## τ-MnAl, point defect Ag$_{Mn}$, 1 in 16
vdW-DF2 results
DOS within ~0.4 eV of E$_F$: 0.635 states/eV per atom
spin polarization P close to the Fermi level: -29.12 %
maximum site-projected spin moment: 2.345 Bohr magnetons

## FeCo$_4$Ga$_3$ (space group P4/mmm, no. 123), neutral point defect V$_{Ga}$ (8-fold site), 32-atom cell
r2SCAN results
DOS within ~0.4 eV of E$_F$: 0.427 states/eV per atom
spin polarization P close to the Fermi level: 19.40 %
maximum site-projected spin moment: 3.074 Bohr magnetons

## HfZrCN (space group I-4m2), B substituting for C, 1 in 8
HISS results
DOS within ~0.4 eV of E$_F$: 0.185 states/eV per atom

## Y2AgZn4Al3 (space group C222), Co substituting for Zn (site 2 of 3), 1 in 12
r²SCAN+rVV10 results
DOS within ~0.4 eV of E$_F$: 0.448 states/eV per atom